Computed values

chalcopyrite lithium aluminum ditelluride by DFT-r2SCAN -> ΔEf -0.86 eV per atom
FeCo4Al3 in P4/mmm by DFT-r2SCAN -> density 6.79 g/cm³, E_hull (compound itself excluded from the hull) 21 meV per atom, cohesive energy Ec 4.74 eV per atom, N(EF) 0.23 per eV per atom
SrMnSeO6 in P312, No. 149 by HSE06, on the structure from r2SCAN+U -> electronic dielectric constant 3.95
(21-31)-oriented Ca3Fe3SbSi2O14 surface in P321, No. 150 by r2SCAN+U+rVV10 (remark: may be polar) -> surface energy 1.35 J/m^2